A Cl-for-O substitution paired with a Ga-for-Al substitution (Cl_O–Ga_Al) in corundum (Al₂O₃) (charge 0, spin 1/2, about C1 symmetry, nucleus: Cl with 3 Al at 2.13 to 2.23 Å and 1 Ga at 2.43 Å, part of the defect, 2.43 Å from the atom with the most spin) was studied in HSE06 (remark: this charge is never the stable one; the sign means little, as η is near 1), where its quadrupolar coupling constant CQ of chlorine-35 equals 14.3 MHz and its nuclear quadrupole coupling asymmetry η equals 0.94.